## Ga₂Al₃BAs₆ in Cm, monoclinic, neutral B vacancy (V(B)), 72-site supercell
hybrid DFT (HSE06) results
calculated widest gap near the Fermi level: 1.172 eV
calculated gap between filled and empty levels: 0.000 eV

## Ti5Si in Cmmm, (100) surface, 7.8 Å film
BEEF-vdW results
remark: doubtful: it includes the strain energy of another functional's geometry
surface energy: 1.79 J/m²

## Ca₂CdO₃, (001)-oriented slab, parent-cubic {110} orientation, with a thickness of about 10 Å
DFT (PBEsol) results
lattice constant a: 3.363 Å
lattice constant b: 4.745 Å
mean distance to the nearest neighbour: 2.274 Å
height between the outermost atoms: 8.205 Å

## MnRh₅Se₈ in I-4m2, tetragonal, P incorporated on the Se sublattice (P(Se)) (next to 4 Rh), 1 out of 16
DFT (r2SCAN) results
density of states within about 0.4 eV of the Fermi level: 0.440 states/eV per atom
spin polarisation near the Fermi level: 9.31 %
net spin moment of the cell: 7.378 μB
largest spin moment on one atom: 4.131 μB